Calculated properties

Crystal  Method  Remark  0 K thermochemical threshold energy [eV]
gas-phase reaction e + PtS → Pt⁺ + S + 2e  B2GP-PLYP-D3(BJ)//ωB97X-D3(BJ)  not checked against measurements; includes a large, rough spin-orbit shift  13.04
the gas-phase dissociative ionization e⁻ + WO(NMe2) → WO⁺ + NMe2 + 2 e⁻  CCSD(T)//ωB97X-D3(BJ)  not checked against measurements  11.41